First-principles data

single cobalt atom substituted into the ruthenium lattice 2.1 Å beneath the (0001) face / rev-vdW-DF2 / z(Co) − z(top atoms of clean surface): -2.07 Å / deviation of the cobalt atom from the regular lattice position: 0.01 Å / Co–Ru nearest-neighbour distance: 2.55 Å / Bader charge on Co: 0.12 e / maximum host-atom displacement Δr_max: 0.05 Å
the gas-phase dissociative electron attachment e⁻ + B(tBu)Cl2 → BCl2⁻ + tBu / PBE0-D3(BJ)//ωB97X-D3(BJ) (remark: not checked against measurements) / thermochemical threshold at 0 K: 2.73 eV
the gas-phase dissociative ionization e⁻ + HC3N → NCC⁺ + CH + 2 e⁻, parent molecule: cyanoacetylene / PBE0-D3(BJ)//ωB97X-D3(BJ) / thermochemical threshold at 0 K: 20.44 eV
adsorbed CH2NH on Si-terminated C54-TiSi2(111) / rev-vdW-DF2 / ΔZPVE on adsorption: 0.08 eV / net Bader charge of the adsorbate: -1.23 e / ΔΦ (after minus before adsorption) at one adsorbate per 1.36 nm²: -0.44 eV / highest adsorbate normal-mode frequency (harmonic approximation): 3398 cm-1
β-Ga2O3 (C2/m), Fe on Ga's site, octahedral Ga site, charge +2, 3 unpaired electrons, no free-carrier scattering, 1e20 defects/cm³, averaged over directions / r²SCAN + T-matrix and Boltzmann transport (remark: this method missed its lab check on dopants that give free carriers; the defect's scattering is probably a little low; leaves out scattering by the defect's spin or reorientation; the change in the bonds probably reaches beyond the atoms calculated; probably a little high, from the phonon mesh) / reduction in lattice thermal conductivity at room temperature: 12 % / additional thermal resistivity at room temperature: 7.6 m K/kW
methylated silica glass (SiCOH) with three Si atoms for every two methyl groups (simulation cell Si27C18O45H54), reaction Si-CH3 + H2S → Si-SH + CH4 of one molecule with one Si-CH3 bond, at one 1.83 Å bond picked for a low transition state, with the attacked Si bonded to 3 O and 1 C, and the leaving C to 3 H and 1 Si at angles of 111°, 111° and 111° to the bond, before the molecule comes / r²SCAN+rVV10 (remark: the glass is a bond-switching model) / partial charge of the attacked silicon from Bader analysis: 3.15 e / atoms-in-molecules (AIM) net charge of the leaving carbon: -0.69 e
bare anatase-phase TiO2 (101) substrate, surface Ti atom (bonded to 6 O; 1.4 Å below the surface's top heavy atom; one of 6 alike) / r²SCAN+rVV10 / smallest bond length d(Ti–O): 1.84 Å / largest bonded Ti–O distance: 2.09 Å
β-Si3N4(0001) with 6.0 NH2 and 6.0 NH per nm², reaction N-SiH2I* + N → N-SiHI* + NH (hydrogen abstraction by a radical; following N-H* + SiH2I2 → N-SiH2I* + HI; the grafted Si is bonded to one NH of the surface), 1.50 nm² cell / transition-state theory on RPBE//r²SCAN+rVV10 (remark: not checked against measurements) / log10(r/s⁻¹) per free site from the gas at 1 Torr and 100 °C: 2.4 / log10(r/s⁻¹) per free site from the gas at 1 Torr and 200 °C: 2.8 / log10(r/s⁻¹) per free site from the gas at 1 Torr and 300 °C: 3.2 / log10(r/s⁻¹) per free site from the gas at 1 Torr and 400 °C: 3.4
gaseous Ir(CO)(CNMe), name: carbonyl(methyl isocyanide)iridium / binary-encounter-Bethe (BEB) theory on Hartree-Fock orbitals with an ωB97M-V threshold (remark: not checked against measurements; Hartree-Fock's electronic state may differ from DFT's) / total ionisation cross section σ_ion for 50 eV electrons: 14.4 Å² / total ionisation cross section σ_ion for 70 eV electrons: 15.3 Å² / total ionisation cross section σ_ion for 100 eV electrons: 15.0 Å² / total ionisation cross section σ_ion for 200 eV electrons: 12.2 Å² / total ionisation cross section σ_ion for 500 eV electrons: 7.35 Å² / total ionisation cross section σ_ion for 1000 eV electrons: 4.50 Å²
4H-SiC (P63mc), S on Si's site, on the quasi-cubic site of Si, net spin 0 μB at charge +2 and 1 μB at charge +1 / DD-r²SCAN (remark: the same atoms are lower as another defect) / double donor level (2+/+) above Ev: 2.11 eV / double donor level (2+/+) below Ec: 1.39 eV
a-InGaZnO4 model prepared by cooling at 270 K/ps, O atom (bonded to 1 In and 3 Zn; 2.67 Å from the defect) at an O vacancy holding two H (charge 0; as two H on metals; the missing O was bonded to 1 In, 1 Ga and 2 Zn; nearest metals Ga at 1.8 Å, Zn at 2.0 Å, In at 2.2 Å, Zn at 2.3 Å and In at 3.6 Å) / LAK on r²SCAN geometries (remark: such values missed their lab check; a learned potential made the glass) / electric quadrupole coupling constant C_Q of the O-17 nucleus: 1.32 MHz
Al–ligand bond cleavage on Al-terminated RuAl(100) (Al(N(CH3)2)F* → AlF* + N(CH3)2*) / rev-vdW-DF2 / Al–N distance in the transition state, breaking bond: 3.19 Å / modulus of the imaginary harmonic frequency of the transition structure on a rigid slab: 135 cm-1 / total net Bader charge of the adsorbed species in the TS geometry: -1.18 e / ZPE(TS) − ZPE(reactant state): -0.07 eV
tetragonal (P42/nmc) phase of ZrO2 doped with In on 6.25% of cation sites, with 1.56% of the O sites vacant for charge compensation, Zr30In2O63 SQS supercell, one configuration, matched to the polar phase's (001) plane at 0% biaxial strain, own lowest-energy orientation / r²SCAN+rVV10 / cell volume divided by the number of cation sites: 33.94 Å^3 / σ∥ (mean in-plane stress, tensile positive): 1.5 GPa
methylated a-SiO2 (SiOCH model) with 2.8 Si-CH3 and 1.4 OH per nm², reaction [C2H3O2]* + Hf(NMe2)4 → NMe2* + [C2H3O2]Hf(NMe2)3 (Hf(NMe2)4 = tetrakis(dimethylamido)hafnium) at a full inhibitor layer of acetic acid (bound by AcOH + OH* → C2H3O2* + H2O; 0.7 per nm²), surface cell area 1.45 nm² / optB88-vdW//r²SCAN+rVV10 (remark: not checked against measurements; one patch of a glass that a learned potential made; the slab may have a lower form) / overall reaction energy, separated reactants to separated products: -0.80 eV
C at the Ru(0001)/TiN(001) coincidence interface, solute coverage 1 atom per 1.01 nm², 16:11 coincidence cell, 4.3° rotation, TiN strained 3.1% and -0.2% / PBEsol (remark: the same calculation in r2SCAN missed its lab check; an idealized interface, with no sites tried inside the TiN) / Rice-Wang embrittlement energy per solute atom, signed negative for embrittlers and positive for cohesion enhancers, solute ending up on the TiN fracture surface: 1.66 eV
the gas-phase reaction MoCpEt(CO)3 + NH3 → MoEt(NH2)(CO)3 + CpH / ωB97M-V//PBE0-D3(BJ) (remark: not checked against measurements) / 298 K reaction enthalpy: 194.1 kJ mol⁻¹ / ΔG (298 K, 1 bar): 183 kJ mol⁻¹ / ΔG (500 K, 1 bar): 174 kJ mol⁻¹ / ΔG (700 K, 1 bar): 165 kJ mol⁻¹